Within GGA-PBE, NiIr (Fd-3m, No. 227) is found to have a spin polarisation near the Fermi level of -23.82 % and a largest spin moment on one atom of 0.676 μB.
gamma′-TiCo3 was studied in GGA-PBE (remark: doubtful), where its spin polarisation near the Fermi level equals -64.84 %.
Within GGA-PBEsol, a two-dimensional structure of vanadium(IV) telluride is found to have a spin polarisation near the Fermi level of -23.06 %.
Within optB88-vdW, LaAgV2O6 (P4/mmm, No. 123) (at 8 gigapascals) (remark: doubtful) is found to have a spin polarisation near the Fermi level of 15.78 %.
Within GGA-PBEsol, MnPtNi6 (Fm-3m, No. 225) ([001] axis strained uniaxially by +0.75%) (remark: doubtful) is found to have a spin polarisation near the Fermi level of -46.79 %.
dicobalt silicate (Fd-3m, No. 227) ((001) in-plane biaxial strain of -1.5%) was studied in DFT-LDA, where its spin polarisation near the Fermi level equals -99.59 % and its largest spin moment on one atom equals 2.594 μB. Measurements on unstrained Co2SiO4 (Pnma) find an ordered moment of 3.87 μB (single crystal, for Co, Co1 site (4a), neutron diffraction).
SrFe2SnO6 (P4/mmm, No. 123) was studied in GGA-PBE, where its spin polarisation near the Fermi level equals -1.96 % and its largest spin moment on one atom equals 2.845 μB.
Within GGA-PBE, a two-dimensional structure of nickel monoxide (in-plane strain: +2%, biaxial) is found to have a spin polarisation near the Fermi level of -50.66 %, a largest spin moment on one atom of 0.955 μB, an energy relative to the unstrained cell of 16.41 meV/atom and a mean in-plane stress, positive in tension of 3.431 N/m.
Within r2SCAN meta-GGA, Ba2TiRuO6 (Fm-3m, No. 225) (initial space group I4/m) (remark: doubtful) is found to have a spin polarisation near the Fermi level of -100 % and a largest spin moment on one atom of 1.143 μB.
A sheet of VSe2 was studied in GGA-PBEsol, where its spin polarisation near the Fermi level equals -10.89 %.
MnGa (P213, No. 198) was studied in GGA-PBEsol, where its spin polarisation near the Fermi level equals -25.31 % and its largest spin moment on one atom equals 2.113 μB.
HfVS4 (P-3m1, No. 164) (-3.6% equibiaxial strain in (0001), other strain components zero) was studied in rev-vdW-DF2, where its spin polarisation near the Fermi level equals 16.83 % and its mean in-plane stress, positive in tension equals -6.271 GPa.
Co2Ni3Cu3 (P4mm, No. 99) ((110) in-plane biaxial strain of -1%) was studied in GGA-PBEsol, where its spin polarisation near the Fermi level equals -64.89 % and its mean in-plane stress, positive in tension equals -2.251 GPa.
Within GGA-PBE, Ba2Mn2Sb2O (P63/mmc) (-1.5% uniaxial strain along [0001]) is found to have a spin polarisation near the Fermi level of -22.04 %, a largest spin moment on one atom of 4.135 μB, an energy relative to the unstrained cell of 1.183 meV/atom and a uniaxial stress, positive in tension of -0.828 GPa.
CaNdV2O5 (P4/mmm, No. 123) (using the BaNdV2O5 cell parameters) was studied in r²SCAN+rVV10, where its spin polarisation near the Fermi level equals 82.48 % and its largest spin moment on one atom equals 2.824 μB.
SrVSb2 (I4/mmm, No. 139) (using the SrVBi2 cell parameters) was studied in GGA-PBE (remark: doubtful), where its spin polarisation near the Fermi level equals 58.42 %.
Within GGA-PBEsol, CsGaRe2O6 (P4/mmm) (+1.12% shear strain between [100] and [001]) (remark: doubtful: the run may have ended in a false, metastable or unconverged electronic or spin state) is found to have a spin polarisation near the Fermi level of -8.25 % and a largest spin moment on one atom of 0.029 μB.
PbFe2SnO6 (P4/mmm, No. 123) was studied in PBEsol+U (remark: doubtful), where its spin polarisation near the Fermi level equals 51.53 %.
BaTiIr6Si4 (P6/mmm, No. 191) was studied in DFT-LDA, where its spin polarisation near the Fermi level equals 28.57 % and its largest spin moment on one atom equals 0.636 μB.
Within GGA-PBEsol, Sr2IrO2S2 (I4/mmm, No. 139) is found to have a spin polarisation near the Fermi level of -33.03 % and a largest spin moment on one atom of 0.405 μB.
Within GGA-PBE, EuSnN2 (P3m1, No. 156) (+1.6% equibiaxial strain in (0001), other strain components zero) (remark: doubtful) is found to have a spin polarisation near the Fermi level of 88.66 %.
Within GGA-PBE, MnCoPdNi (Pmmm) (-3% biaxial strain in the (100) plane, other dimensions held) (remark: doubtful) is found to have a spin polarisation near the Fermi level of -25.63 % and an energy relative to the unstrained cell of 29.17 meV/atom.
Cs2IrCl3I3 (R3m, No. 160) was studied in GGA-PBEsol (remark: doubtful: the smearing may have much effect on the result), where its spin polarisation near the Fermi level equals -70.21 % and its largest spin moment on one atom equals 0.581 μB.
CuZnPb2O6 (R3) was studied in GGA-PBE, where its spin polarisation near the Fermi level equals -87.10 %.